Computed values

Ge3SSeTe [Cm, #8]; RPBE (remark: doubtful: the gap is so narrow that the bands may be crossed or inverted); calculated direct band gap 0.053 eV
L21 MnFe2Si, -2.4% uniaxial strain parallel to [111]; GGA-PBEsol; N(E) within ~0.2 eV of EF 0.989 states/eV per atom; average Fermi velocity 1.315 10⁵ m/s; spin polarization around the Fermi energy 97.99 %; maximum spin magnetic moment on a single atom 2.355 μ_B; E_strain 9.236 meV/atom; uniaxial stress (tension positive) -11.96 GPa